Calculated properties

Q: What does LMBJ give for LiTaIrAl (F-43m)?
A: The mean electron effective mass is 0.32 m_e.

Task: estimate the evGW@r2SCAN result for ordered Cs$_{2}$Se$_{0.5}$Te$_{0.5}$ (P4/mmm).
Answer: computed band gap 3.73 eV